crystal & space group & theory & result \\
\hline
N$_{11}$P$_6$Rb$_3$ & No. 213 & HSE06 hybrid DFT & calculated minimum direct energy gap 5.32 eV; calculated E$_{gap}$ with SO coupling 5.32 eV \\
ZrCrCeO$_{6}$ & P4$_{2}$nm, No. 102 & HSE06 hybrid DFT & calculated minimum direct energy gap 1.97 eV \\
C5H4LiNO3S & P-1 & HSE06 hybrid DFT & calculated minimum direct energy gap 5.22 eV; calculated E$_{gap}$ with SO coupling 5.21 eV \\
LaAcCuO4 & I4mm & r2SCAN+U & calculated minimum direct energy gap 1.72 eV; calculated E$_{gap}$ with SO coupling 1.60 eV \\